| Formula | Space group | Functional | Energy below which phonons contribute half of the electrical resistivity at 77 K [meV] |
|---|---|---|---|
| Ca3Rh2Ga3 | Pnma | DFT (PBEsol) | 8.8 |
| MoPt | Pmma | DFT (r2SCAN) | 18 |